Computed values

alpha-Al2O3 [R-3c], C on O's site, in its lowest form at each charge; DD-r2SCAN (remark: the supercell may bias an open shell's anisotropy; not checked against measurements); biaxial strain coefficient of the formation energy, (001) plane, tensile strain positive, charge state q = 0: -93 meV/%; strain sensitivity of the defect formation energy under [100] uniaxial tensile stress, signed minimum over orientations (q = 0): -46 meV/%; dE_f/dε for uniaxial stress ∥ [100] (ε > 0 in tension, q = 0, max. over orientations): -7 meV/%
baddeleyite-type HfO2, complex of carbon replacing oxygen and magnesium replacing hafnium, lowest-energy configuration for each charge state; DFT-r2SCAN (remark: the supercell may bias an open shell's anisotropy; not checked against measurements); biaxial strain coefficient of the formation energy, (001) plane, tensile strain positive, charge state q = 0: -22 meV/%; ∂E_form/∂ε for [100] uniaxial loading with free lateral relaxation, tensile strain positive, charge 0: -76 meV/%
alpha-quartz SiO2 [P3221], As on Si's site next to B on Si's site, in its lowest form at each charge; HSEsol (remark: the supercell may bias an open shell's anisotropy; not checked against measurements); formation energy shift per percent of tensile biaxial (001) strain, q = +1, at EF = EV: 77 meV/%; rate of change of the formation energy with uniaxial-stress tensile strain along [100], q = +1, Fermi energy at the valence band edge, lowest value over orientations: 31 meV/%; maximum strain derivative of the defect formation energy over orientations, uniaxial tension along [100], charge state +1, Fermi level at the VBM: 39 meV/%
indium gallium zinc oxide InGaZnO4 [#10], complex of antisite gallium on the zinc sublattice and antisite zinc on the gallium sublattice, cation-ordered cell, minimum-energy defect configuration for every charge state; DFT-HSE06 (remark: the supercell may bias an open shell's anisotropy; not checked against measurements); formation energy shift per percent of tensile biaxial (001) strain, q = +1, at EF = EV: 63 meV/%; rate of change of formation energy with axial tensile strain, stress applied along [100] only, charge +1, electron chemical potential at the valence band maximum: 13 meV/%